SnCoMn2 in F-43m, No. 216
functional: PBEsol+SOC
N(E) within ~0.2 eV of EF: 1.336 states/eV per atom
maximum atom-resolved spin moment: 3.244 μB
maximum absolute m_orb over all atomic sites: 0.070 μB

TiLiTe2 in P-3m1, No. 164, on the lattice of LiScTe2
functional: LDA
N(E) within ~0.2 eV of EF: 0.652 states/eV per atom
avg. Fermi velocity vF: 2.017 10⁵ m/s
electron spin polarization in an energy window around EF: 30.29 %
maximum atom-resolved spin moment: 0.631 μB